{"formula": "strontium-doped HfO₂ in the polar Pca2_1 phase, Sr on 3.12% of cation sites with compensating V_O on 1.56% of O sites", "case": "lattice-matched to the polar phase's (111) plane under +2% biaxial strain, own minimum-energy orientation, cation disorder from a single Hf₃₁SrO₆₃ SQS", "xc": "r2SCAN+rVV10", "average effective coordination number of Sr": 6.3, "mean bond length of strontium atoms [Å]": 2.450, "average effective coordination number of Hf": 6.6, "mean bond length of hafnium atoms [Å]": 2.137, "average effective coordination number of O": 3.3, "mean bond length of oxygen atoms [Å]": 2.139}